First-principles data

Compound  System  Functional  Remark  Energy of the molecule beside the bond before it reacts (relative to the free gas and the empty glass) [eV]
MgSiO3 (amorphous)  reaction Si-O + H2O → Si-OH + H-O of one molecule with one Si-O bond, at one 1.71 Å bond picked for a low product, with the attacked Si bonded to 4 O, and the leaving O to 2 Si and 1 Mg at angles of 112° and 112° to the bond  r2SCAN on r2SCAN+rVV10 geometries  not checked against measurements; a learned potential made the glass; other bonds change too; the search is unsure in glasses with a metal; counted from a lower form of the glass  -0.30
hydrogenated amorphous silicon carbonitride (SiCN:H) with 39% H (modelled as Si36N22C28H54)  reaction Si-N + HF → Si-F + H-N of one molecule with one Si-N bond, at one 1.77 Å bond picked for a low transition state, with the attacked Si bonded to 1 H and 3 N, and the leaving N to 1 H and 2 Si at angles of 114° and 126° to the bond  rev-vdW-DF2 on r2SCAN+rVV10 geometries  not checked against measurements; the glass is a bond-switching model  -0.69
amorphous SiN:H network in which H makes up 20% of the atoms (Si44N62H26 cell)  reaction Si-H + CH3OH → Si-OCH3 + H2 of one molecule with one Si-H bond, at one 1.47 Å bond picked for a low transition state, with the attacked Si bonded to 1 H and 3 N, and the leaving H to 1 Si  r2SCAN on r2SCAN+rVV10 geometries  not checked against measurements; the glass is a bond-switching model  -0.56
porous organosilica glass (SiCOH) with Me/Si = 2/3 (simulation cell: Si27C18O45H54)  reaction Si-O + HBr → Si-Br + H-O of one molecule with one Si-O bond, at one 1.64 Å bond picked for a low transition state, with the attacked Si bonded to 3 O and 1 C, and the leaving O to 2 Si at an angle of 133° to the bond  rev-vdW-DF2 on r2SCAN+rVV10 geometries  not checked against measurements; the glass is a bond-switching model  -0.39